DFT results

When the (100) surface of Co2P in Pnma (ending in Co over Co, P, P, Co, Co and Co) is calculated with r2SCAN, the surface energy is 1.9 J/m2.